Computed values

* amorphous InGaZnO4 (cooled at 3 K/ps), O atom (bonded to 1 Ga and 2 Zn; 3.44 Å from the defect) at an O vacancy holding two H (charge +2; as one H on metal and a hydroxyl; the missing O was bonded to 2 In and 1 Ga; nearest metals Ga at 1.9 Å, In at 2.0 Å, In at 2.3 Å, Ga at 3.3 Å and Zn at 3.6 Å): HSE06 on r²SCAN geometries (remark: such values missed their lab check; a learned potential made the glass) ¹⁷O NMR quadrupolar coupling parameter C_Q -3.83 MHz